First-principles data

[HSE] ZB indium(III) phosphide, Tc_In, in its lowest form at each charge: isotropic principal value of the elastic dipole (positive if it expands the crystal) (charge 0) = -6.8 eV
[HSE06 ΔSCF on r2SCAN+rVV10 geometries] clean diamond(100)-(2×1) surface with symmetric dimers, surface C atom (bonded to 3 C, and to Si of the adsorbate; 0.2 Å above the adsorbate-free surface's top heavy atom) beside reacted SiCl4 (split into Cl3Si (on C) and Cl (on C)), coverage 0.99 per nm² (remark: its lab check passed, but had no case like this; other products may be lower): core-level C 1s binding energy (from the vacuum level of the adsorbate-free surface, calibrated to one measured line) = 290.89 eV, core-level C 1s binding-energy shift (relative to the substrate's own line) = -0.11 eV
[r2SCAN+rVV10] AlEt3 adsorbed on GaN(0001), with OH on three in four of the top Ga atoms and H2O on the rest, coverage 0.95 per nm², intact (remark: the slab has an unscreened polarization field; the surface is metastable, as it has a lower form; at best metastable, as a reacted form is lower in r2SCAN+rVV10): shortest bond from adsorbate Al to surface O = 1.94 Å, largest change in Al-C bond length on adsorption = 0.061 Å
[HSE06 ΔSCF on r2SCAN+rVV10 geometries] (0001) face of wurtzite-structure ZnO after hydroxylation, carrying 5.6 OH bridges per nm², N atom (bonded to 2 C and Hf; one of 2 alike) of intact adsorbed Hf(NMe2)4, coverage 0.92 per nm² (remark: not checked against measurements; the slab has an unscreened polarization field; a bond of the surface opens): core-level N 1s binding-energy shift (relative to N bonded to 2 C and Hf in gaseous Hf(NMe2)4) = -2.73 eV
[r²SCAN] R3m InGaZnO₄ with W substituted for 4% of the Ga atoms (4.9×10²⁰ cm⁻³), crystal with Ga and Zn in separate layers, periodic array of neutral dopants, at the undoped r2SCAN lattice, site symmetry 3m, no spin-orbit coupling (remark: not checked against measurements; another form is close in energy, and other methods may prefer it): Fermi level above the conduction band edge (undoped host with as many electrons in rigid bands) = 0.788 eV, density of states at the Fermi level (undoped host with as many electrons in rigid bands) = 1.1e+21 per eV per cm³
[HSE06 at r2SCAN's lattice] c-boron nitride, O_N–O_N center, charge 0, Cs symmetry, atom: the defect's O with the shorter distance to its nearest B, with 3 B as neighbours: single-atom (Einstein) wavenumber (stiffest axis, with all other atoms held) = 865 cm-1
[r²SCAN] a-InZnO (In:Zn = 5:1), O atom (bonded to 3 In; 3.69 Å from the defect) at an O vacancy with one H 2.1 Å away (charge -1; as H on metal; the missing O was bonded to 3 In; the metals nearest to the vacant site are In at 1.7 Å, In at 1.8 Å, In at 2.2 Å, In at 3.6 Å and In at 3.9 Å) (remark: not checked against measurements; a learned potential made the glass; the structure isn't a minimum in HSE06; metals trap two of the electrons, and in HSE06 such forms are almost never as stable as charge +1; without the cell's charged background, about 0.2 eV higher per unit of positive charge; with the core hole its sign may differ): initial-state O 1s binding-energy shift (relative to its element's mean in the defect-free film) = -0.74 eV, initial-state O 1s binding-energy shift (relative to the same atom without the defect) = 0.05 eV
[ωB97M-V//r2SCAN+rVV10] clean β-Ga₂O₃(010), reaction GaCl3(CO)* + CO(g) → GaCl3(CO)2* at a top Ga atom (originally bonded to 3 O), 1.37 nm² cell (remark: not checked against measurements; a state may be metastable; the surface is metastable, as it has a lower form): reaction energy of the ligand's uptake = 0.25 eV